Computed values

At the DFT (r2SCAN) level, the (001) ScSe₂ surface [#12] (5.2 Å film) shows an ionization potential of 5.57 eV.

According to DFT-PBEsol, the (112̄0) InGa₃N₂As₂ surface [#156] (9.1 Å film) has an ionization potential of 4.59 eV.

According to r2SCAN+D3(BJ), the (112̄0) Rb₂K₂CdP₂ surface [#166] (11.6 Å film) has an ionization potential of 2.62 eV.

According to MS0, the (112̄0) In₄PAsSb₂ surface [#156] (11.0 Å film) has an ionization potential of 4.84 eV.

At the hybrid DFT (HSE06) level, the (010) surface of InGa3N2Sb2 [Cm] (3.8 Å film) shows an ionization potential of 5.54 eV.

At the DFT (LDA) level, a sheet of ZrBrCl [R3m] (3 layers) (remark: doubtful) shows an ionization potential of 4.26 eV.

According to DFT-PBEsol, the (110) RbKBrI surface [#123] (13.8 Å film) has an ionization potential of 5.79 eV.

At the DFT (LDA) level, the (001) clinopyroxene manganese metagermanate surface (5.2 Å film) (remark: not the ground state) shows an ionization potential of 5.03 eV.

At the DFT-PBEsol level, the (101) ThP₂S₆ surface [#84] (11.3 Å film) shows an ionization potential of 6.43 eV.

At the HSE12 level, the (100) PtSnS surface [#29] (6.1 Å film) shows an ionization potential of 6.07 eV.

According to DFT-PBEsol, the (010) surface of Sc2S2Te [Immm] (10.1 Å film) has an ionization potential of 5.48 eV.

According to DFT-PBEsol, the (11-20) surface of Zr3N4 [R-3m] (8.5 Å film) has an ionization potential of 3.37 eV.

According to DFT (LDA), the (110) GaAl₂As₃ surface [#36] (12.0 Å film) has an ionization potential of 5.48 eV.

According to DFT (LDA), the (010) Ag₂SnSSe₂ surface [#36] (7.2 Å film) has an ionization potential of 5.66 eV.

According to MS-PBEl, a freestanding sheet of Hf₂SSe₃ [#10] (2 layers) has an ionization potential of 5.72 eV.

According to hybrid DFT (HSE06), the (100) surface of FrAsSe3 [P21] (19.8 Å film) has an ionization potential of 4.37 eV.